Simulation summary

Within MACE-MPA-0 (machine-learned potential), tetragonal In₄ScN₅ (space group I4̄m2) is found to have a lowest optical phonon at the zone centre (negative if imaginary) of 71.80 cm⁻¹. tetragonal CoYP₂ (space group I4̄m2) was studied in HSE06, where its lowest optical phonon at the zone centre (negative if imaginary) equals 170.1 cm⁻¹. Within rVV10, Ga2Te5 (space group Cmc21) is found to have a lowest optical phonon at the zone centre (negative if imaginary) of 18.16 cm⁻¹. Within EAM (force field), rhombohedral Pd₄Mo (space group R3̄m) is found to have a lowest optical phonon at the zone centre (negative if imaginary) of 45.05 cm⁻¹. Within PET-OMat-S+D3(BJ) (machine-learned potential), rhombohedral Ga₄CdSb₄Te (space group R3m) (in the CdGa₄Bi₄Te lattice) is found to have a lowest optical phonon at the zone centre (negative if imaginary) of 27.34 cm⁻¹. hexagonal yttrium dialuminide (YAl₂) (space group P6/mmm) ((0001) in-plane biaxial strain of -1%) was studied in r2SCAN, where its lowest optical phonon at the zone centre (negative if imaginary) equals 160.0 cm⁻¹. Within BLYP, Sc2O3 (space group P63/mmc) is found to have a lowest optical phonon at the zone centre (negative if imaginary) of 90.99 cm⁻¹. Within PET-MAD-S 1.6 (machine-learned potential), monoclinic CoZr₂Si₂ (space group C2/m) (under uniaxial strain of +1.6% in the [010] direction) is found to have a lowest optical phonon at the zone centre (negative if imaginary) of 119.4 cm⁻¹. trigonal Ti₄S₅Te₃ (space group P3m1) (under uniaxial strain of +1.2% in the [112̄0] direction) was studied in r²SCAN+D3(BJ), where its lowest optical phonon at the zone centre (negative if imaginary) equals 15.83 cm⁻¹. cubic AuCaSrAs (space group F4̄3m) was studied in N12-SX, where its lowest optical phonon at the zone centre (negative if imaginary) equals 68.00 cm⁻¹. rhombohedral TiScP₂ (space group R3̄m) was studied in PBEsol, where its lowest optical phonon at the zone centre (negative if imaginary) equals 205.8 cm⁻¹. Within PBEsol, orthorhombic GaLiSeS (space group I2₁2₁2₁) ((001) in-plane biaxial strain of -1.5%) is found to have a lowest optical phonon at the zone centre (negative if imaginary) of 81.28 cm⁻¹, a mean electronic relative permittivity of 5.595 and a long-wavelength refractive index (mean over directions) of 2.365. Within PBEsol, tetragonal Zn₃SeTe₂ (space group I4̄m2) is found to have a lowest optical phonon at the zone centre (negative if imaginary) of 53.12 cm⁻¹. monoclinic Ca₆Se₃O₂ (space group C2/m) was studied in PBEsol, where its lowest optical phonon at the zone centre (negative if imaginary) equals 72.04 cm⁻¹. Ga2GeTe (space group I-42d) (+3% biaxial strain in the (001) plane, other dimensions held) was studied in r2SCAN, where its lowest optical phonon at the zone centre (negative if imaginary) equals 64.49 cm⁻¹. Within PET-MAD-S 1.6 (machine-learned potential), BaAuZn3 (space group I4mm) is found to have a lowest optical phonon at the zone centre (negative if imaginary) of 58.99 cm⁻¹.